Calculated properties

Mg6GaGe2 (P-62m) was studied in r2SCAN, where its mass density equals 3.34 g cm⁻³, its signed distance to the hull of all other phases (positive above) equals 81 meV/atom, its E_coh equals 2.52 eV per atom and its density of states at the Fermi energy equals 0.21 per eV per atom.